Simulation summary

PbSn4S5 in I4, (100) surface, 9.1 Å film
functional: r²SCAN
ionization potential (IP): 4.79 eV

Sr4In2Ga in R-3m, (10-11) surface, 4.8 Å film
functional: r²SCAN
specific surface energy: 0.62 J/m2

monoclinic AgAuLa6 in C2/m
functional: GGA-PBEsol
average DOS within approximately ±0.4 eV of the Fermi level: 1.267 states/eV per atom

rhombohedral TiCrSiN in R3m
functional: HSE06
average DOS within approximately ±0.2 eV of the Fermi level: 0.423 states/eV per atom
spin polarisation near the Fermi level: 0.76 %
largest local spin magnetic moment μ_spin: 2.304 Bohr magnetons

ZrAg4 in I4/m, (110) surface, 13.9 Å film
functional: r²SCAN
average DOS within approximately ±0.2 eV of the Fermi level: 0.398 states/eV per atom

Al6P3AsSb2 in P3m1, neutral P-on-As antisite, 48-atom cell, from the pure elements
functional: r²SCAN
E_f: -0.14 eV

(0 0 1) monoclinic InPdCa4 surface in C2/c, 11.2 Å slab
functional: rev-vdW-DF2
average DOS within approximately ±0.2 eV of the Fermi level: 0.636 states/eV per atom

monoclinic Pd4Ni2Co6Fe3 in Cm
functional: r²SCAN
average DOS within approximately ±0.4 eV of the Fermi level: 0.944 states/eV per atom
spin polarisation near the Fermi level: -72.53 %
largest local spin magnetic moment μ_spin: 2.996 Bohr magnetons

B2 ruthenium monosilicide, Ag_{Si} defect, 1 out of 16
functional: r²SCAN
average DOS within approximately ±0.4 eV of the Fermi level: 0.210 states/eV per atom

tetragonal PdCo4Se8 in I-4m2
functional: PBEsol+DMFT
largest persistent d-electron local moment in the paramagnet: 0.074 Bohr magnetons
max. d-shell μ_inst: 1.371 Bohr magnetons

orthorhombic Co2SrGeN in Cmcm, Vac_{Co}⁰ defect, 30-atom supercell, elemental reference states
functional: PET-OMat-S (machine-learned potential)
E_f: 1.61 eV

orthorhombic TiSnAg2S4 in Pmn21
functional: GGA-PBEsol
Voigt–Reuss–Hill shear modulus: 6.36 GPa
Hill Young's modulus EH: 18.14 GPa
Hill-averaged Poisson ratio: 0.426
polycrystalline longitudinal elastic wave velocity vl: 3.280 km/s
polycrystalline transverse sound velocity: 1.176 km/s

LaIr2Si2 in Fmmm
functional: GGA-PBEsol
remark: doubtful: it relaxed to a cell whose proportions differ from the given one's by over 8%
average DOS within approximately ±0.4 eV of the Fermi level: 0.385 states/eV per atom

trigonal Al2InAs2Sb in P3m1, S_{As} defect (site 3 of 4), 1 out of 12
functional: PET-OMat-S+D3(BJ) (machine-learned potential)
energy of substitution: -0.04 eV

rhombohedral Hf2CSb in R-3m, Si_{Sb} defect, 1 out of 7
functional: r2SCAN+SOC
average DOS within approximately ±0.4 eV of the Fermi level: 0.497 states/eV per atom

tetragonal Cu2TaTi3 in P4/mmm
functional: PET-OMat-S (machine-learned potential)
average volume per atom: 15.6 Å³/atom